The (11-20) surface of Cd2SSe (P3m1) (8.4 Å film) was studied in GGA-PBEsol, where its ionization potential equals 5.97 eV. Within GGA-PBEsol, an Al substitutional on Sn in wurtzite SnC (1 in 18) is found to have a substitution energy of -0.54 eV.